Computed values

Task: estimate the ωB97X-D3(BJ) result for gaseous Zr(vinyl)(NMe2)3⁻ (doublet, anion of: tris(dimethylamido)(vinyl)zirconium) (remark: the ion is at best metastable).
Answer: net atomic charge of zirconium in the Hirshfeld scheme 0.57 e, vinyl ligand charge (Hirshfeld) -0.56 e, lowest Hirshfeld group charge among the N(CH3)2 ligands -0.35 e, maximum dimethylamido ligand charge (Hirshfeld) -0.32 e, Hirshfeld spin population ρ_spin(Zr) 0.51 and Hirshfeld spin on the vinyl (C2H3) fragment 0.39

Task: estimate the ωB97X-D3(BJ) result for gaseous Zr(GeH3)(NMe2)3⁺ (doublet, cation of: tris(dimethylamido)(germyl)zirconium).
Answer: net atomic charge of zirconium in the Hirshfeld scheme 0.69 e, Hirshfeld charge on the germyl ligand 0.15 e, charge per NMe2 ligand (Hirshfeld) 0.05 e, Hirshfeld spin population ρ_spin(Zr) 0.19, Hirshfeld spin population on the germyl ligand 0.40 and Hirshfeld spin population per dimethylamido ligand 0.13

Task: estimate the ωB97X-D3(BJ) result for gaseous Zr(SiMe3)(OMe)3 (name: trimethoxo(trimethylsilyl)zirconium).
Answer: net atomic charge of zirconium in the Hirshfeld scheme 0.72 e, Hirshfeld charge on the SiMe3 ligand -0.14 e and partial charge on each coordinated methoxy group in the Hirshfeld scheme -0.19 e